Simulation summary

scalar-relativistic LDA run on Cs + Bi system (two neutral atoms in free space), most stable electronic state found, E = 0 for the dissociated atoms (remark: not checked against measurements) finished: interaction energy (0.9 Å apart) = 621.7 eV, interaction energy (1 Å apart) = 398.7 eV, interaction energy (1.1 Å apart) = 261.3 eV
scalar-relativistic r2SCAN run on an isolated pair of neutral Al and Cr atoms, lowest electronic state found, relative to the separate atoms (remark: not checked against measurements) finished: interaction energy (0.15 Å apart) = 10731.9 eV, interaction energy (0.2 Å apart) = 6127.5 eV, interaction energy (0.25 Å apart) = 3879.2 eV, interaction energy (0.3 Å apart) = 2640.4 eV, interaction energy (0.35 Å apart) = 1793.7 eV, interaction energy (0.4 Å apart) = 1247.2 eV
scalar-relativistic Hartree-Fock run on Ni + Xe system (two neutral atoms in free space), most stable electronic state found, E = 0 for the dissociated atoms (remark: not checked against measurements) finished: interaction energy (1.3 Å apart) = 45.31 eV, interaction energy (1.4 Å apart) = 31.13 eV, interaction energy (1.5 Å apart) = 22.00 eV, interaction energy (1.6 Å apart) = 16.01 eV, interaction energy (1.8 Å apart) = 8.367 eV, interaction energy (2 Å apart) = 4.941 eV
scalar-relativistic ωB97M-V run on H + K system (two neutral atoms in free space), most stable electronic state found, E = 0 for the dissociated atoms (remark: not checked against measurements) finished: interaction energy (1.2 Å apart) = 3.747 eV, interaction energy (1.3 Å apart) = 2.207 eV, interaction energy (1.4 Å apart) = 1.019 eV, interaction energy (1.5 Å apart) = 0.111 eV, interaction energy (1.6 Å apart) = -0.573 eV, interaction energy (1.8 Å apart) = -1.437 eV
scalar-relativistic ωB97M-V run on Zn + Lu system (two neutral atoms in free space), most stable electronic state found, E = 0 for the dissociated atoms (remark: not checked against measurements) finished: interaction energy (0.35 Å apart) = 7567.7 eV, interaction energy (0.4 Å apart) = 5083.7 eV, interaction energy (0.45 Å apart) = 3540.7 eV, interaction energy (0.5 Å apart) = 2535.5 eV, interaction energy (0.6 Å apart) = 1360.4 eV, interaction energy (0.7 Å apart) = 741.2 eV
scalar-relativistic PBE0 run on an isolated pair of neutral B and Cs atoms, lowest electronic state found, relative to the separate atoms (remark: not checked against measurements) finished: interaction energy (1.2 Å apart) = 30.21 eV, interaction energy (1.3 Å apart) = 20.08 eV, interaction energy (1.4 Å apart) = 13.35 eV, interaction energy (1.5 Å apart) = 8.879 eV, interaction energy (1.6 Å apart) = 5.865 eV, interaction energy (1.8 Å apart) = 2.327 eV
scalar-relativistic r2SCAN run on an isolated pair of neutral Ti and Zr atoms, lowest electronic state found, relative to the separate atoms (remark: not checked against measurements; r2SCAN's free Ti atom has a configuration that isn't the lowest in CCSD(T); r2SCAN's free Zr atom has a configuration that isn't the lowest in CCSD(T)) finished: interaction energy (0.9 Å apart) = 185.4 eV, interaction energy (1 Å apart) = 115.7 eV, interaction energy (1.1 Å apart) = 71.66 eV, interaction energy (1.2 Å apart) = 43.91 eV, interaction energy (1.3 Å apart) = 26.16 eV, interaction energy (1.4 Å apart) = 14.76 eV
scalar-relativistic CCSD(T) run on P + Cr system (two neutral atoms in free space), most stable electronic state found, E = 0 for the dissociated atoms (remark: not checked against measurements) finished: interaction energy (2 Å apart) = -1.811 eV